Computed values

Calculations on benzaldehyde adsorbed on hydroxylated monoclinic HfO2(-111), with 2.3 terminal OH and 2.3 bridging OH per nm² (coverage 0.76 per nm², intact) with r2SCAN+rVV10 yield a deformation energy of the surface of 0.25 eV, a deformation energy of the adsorbate of 0.06 eV, an interaction energy of the deformed adsorbate and surface of -1.78 eV and a nonlocal dispersion term of the adsorption energy of -0.49 eV.

Calculations on NbCl5 adsorbed at the bare (0001) face of α-Al2O3 (coverage 0.73 per nm², intact) with r2SCAN+rVV10 (remark: at best metastable, as a reacted form is lower in r2SCAN+rVV10) yield a deformation energy of the surface of 2.83 eV, a deformation energy of the adsorbate of 5.06 eV, an interaction energy of the deformed adsorbate and surface of -10.90 eV, a nonlocal dispersion term of the adsorption energy of -0.68 eV, a zero-point energy change on adsorption of 0.05 eV and a highest harmonic wavenumber of the adsorbate of 440 cm-1.

Calculations on SiF4 adsorbed on amorphous SiO2 with 4.1 OH per nm² (coverage 0.69 per nm², intact) with r2SCAN+rVV10 (remark: one small patch, and a learned potential made the glass; the surface is metastable, as it has a lower form) yield a deformation energy of the surface of 0.01 eV, a deformation energy of the adsorbate of 0.02 eV, an interaction energy of the deformed adsorbate and surface of -0.56 eV, a nonlocal dispersion term of the adsorption energy of -0.25 eV, a zero-point energy change on adsorption of 0.02 eV and a highest harmonic wavenumber of the adsorbate of 1028 cm-1.

Calculations on OH on Si(111) terminated by one Cl atom per surface Si atom (coverage 0.87 per nm², intact) with r2SCAN+rVV10 yield a deformation energy of the surface of 1.49 eV, a deformation energy of the adsorbate of 0.01 eV, an interaction energy of the deformed adsorbate and surface of -3.43 eV, a nonlocal dispersion term of the adsorption energy of -0.14 eV, a zero-point energy change on adsorption of 0.14 eV and a highest harmonic wavenumber of the adsorbate of 3440 cm-1.